* (CH3)2NNH2* → CH3N(CH2)NH2* + H* on Mo(110) precovered with 2.9 (CH3)3CN/nm², 1.75 nm² of surface per periodic cell: optB88-vdW//rev-vdW-DF2 (remark: the same calculation in rev-vdW-DF2 missed its lab check on clean surfaces' barriers; any barrier to entering the layer is left out) transition-state energy referenced to the vapour-phase reactant -0.08 eV
* the reaction N2H4* → NH2NH* + H* on Ru(0001) precovered with 1.3 dmpd per nm², 1.59 nm² cell, dmpd: 2,4-dimethylpentadienyl: optB88-vdW//rev-vdW-DF2 (remark: the same calculation in rev-vdW-DF2 missed its lab check on clean surfaces' barriers; any barrier to entering the layer is left out) transition-state energy referenced to the vapour-phase reactant -0.52 eV